Simulation summary

With r²SCAN+D3(BJ)-ATM, we obtain for a neutral zirconium antisite on the strontium site (ZrSr) in TiZrSr2O6 (I4/m) (supercell size: 40 atoms, reference: pure elements) (remark: doubtful: it includes the strain energy of another functional's geometry) a ΔE_f of 2.67 eV.